First-principles data

ZrNiH3 (Cmcm) by r2SCAN => N(E_F) 0.25 per eV per atom
C14H20Cl2N4O4 (#2) by r²SCAN+rVV10 => K/G 2.91, speed of sound (longitudinal) 3.59 km s⁻¹, transverse elastic wave velocity v_t 1.74 km s⁻¹, average sound velocity 1.96 km s⁻¹, Θ_D 275 K, minimum lattice contribution to the thermal conductivity 0.88 W m-1 K-1
Na2PdPtO4 (#10) by r2SCAN => average partial charge on sodium by Bader partitioning 0.87 e, average partial charge on palladium by Bader partitioning 0.81 e, average partial charge on platinum by Bader partitioning 1.56 e, average partial charge on oxygen by Bader partitioning -1.03 e
Ti5AlGe3 (#193) by r2SCAN => Ge-site V_zz -5.95 ×10²¹ V/m², EFG asymmetry (Ge) 0.61, magnitude of e²qQ/h at the Ge site 28.2 MHz, highest-frequency Ge NQR line 4.55 MHz, Al-site V_zz -0.46 ×10²¹ V/m², EFG asymmetry (Al) 0.00
Ni(VO)2(PO4)2 (#14) by r²SCAN+U shifted to the HSE06 gap => direct absorption edge (α = 1 μm⁻¹) 3.40 eV, calculated E_onset − E_g 0.03 eV, direct absorption edge (α = 10 μm⁻¹) 4.74 eV, α at 589 nm (direct transitions only) 0.00 per μm, ideal solar cell efficiency for a 0.5 μm thick absorber with direct absorption only 1.4 %
Mg3Cu (#62) by r2SCAN => interband ε_2 at 3 eV 4.1, interband ε_2 at 5 eV 1.5
W2MoTe2Se4 (#156) by r²SCAN+rVV10 => number of electrons in occupied 5d states per W atom 5.0, occupied W 5d band centre relative to the VBM -3.35 eV, number of electrons in occupied 4d states per Mo atom 5.5, occupied Mo 4d band centre relative to the VBM -2.30 eV, number of electrons in occupied 5s states per Te atom 1.8, occupied Te 5s band centre relative to the VBM -11.33 eV
YMgPd4Zn2 (#166) by r2SCAN => average partial charge on yttrium by Bader partitioning 1.74 e, average partial charge on magnesium by Bader partitioning 1.60 e, average partial charge on palladium by Bader partitioning -0.95 e, average partial charge on zinc by Bader partitioning 0.23 e
Y2Sc2C3 (C2/m) by r2SCAN => N(E_F) 0.11 per eV per atom
YZn2Ga (P63/mmc) by r2SCAN => N(E_F) 0.15 per eV per atom
K3MnS3 (#14) by r²SCAN+rVV10 => nearest-neighbour Mn–S distance 2.25 Å, nearest-neighbour K–S distance 3.11 Å
CrGeVO6 (P42nm) by r²SCAN+U => electron density-of-states effective mass 9.5 m₀, effective DOS N_c (T = 300 K) 7.3e+20 cm⁻³, ΔE to next CB (same spin) 0.00 eV, hole effective mass 5.0 m₀, hole DOS effective mass 7.6 m₀, 300 K effective density of valence-band states N_V 5.2e+20 cm⁻³